{"compound": "initially bare rutile-phase SnO2(110) with O replaced by Br (2 Br per O) at an areal density of 4.7 O nm⁻²", "system": "1.29 nm² cell", "method": "r2SCAN+rVV10", "remark": "from a provisional projection; sensitive to the slab's thickness", "arithmetic mean of the Br-Sn ICOHP over added Br atoms bonded to 2 Sn [eV]": -3.63, "mean bromine–tin bond order (ICOBI) for added bromine bound to 2 Sn": 0.50}
{"compound": "copper dialuminide", "space_group": "I4/mcm", "system": "free-standing (110) slab, 3.11 nm thick,, 29 atomic layers, both faces Al-terminated and cut 1.35 Å above the next Al layer, with 4.9 N atoms/nm² adsorbed in an ordered layer on the top face", "method": "r2SCAN meta-GGA", "relaxed interlayer distance between layers 1 and 2 from the top [Å]": 1.257, "relaxed interlayer distance between layers 2 and 3 from the top [Å]": 0.980, "relaxed interlayer distance between layers 3 and 4 from the top [Å]": 0.819}
{"compound": "rhombohedral LaAlO3", "space_group": "R-3c", "system": "W on Al's site, with the pure elements as reservoirs", "method": "rev-vdW-DF2 with HSE06 band edges", "remark": "not checked against measurements", "formation energy for EF in the middle of the band gap [eV]": 3.52, "favoured charge state with the Fermi energy at the middle of the band gap [e]": 3}
{"compound": "adsorbed OH on the Ni-terminated δ-phase Ni2Si(100) slab (lattice parameters b < a < c) with a preadsorbed Si coverage of 15.3 nm⁻²", "system": "1.05 nm² cell", "method": "RPBE//rev-vdW-DF2", "remark": "the same calculation in rev-vdW-DF2 missed its lab check on clean surfaces", "ΔEf [H2O(g)/H2(g) reference] [eV]": -0.79, "adsorption energy relative to that on the clean surface (positive = destabilized) [eV]": -0.53}